PtSi (space group Pnma), C at a vacancy of Pt near Pt on Si's site / r2SCAN (remark: not checked against measurements; the crystal distorts easily, so it may depend on the cell; may depend on the cell's size) / formation energy relative to that of C on Si's site: -1.32 eV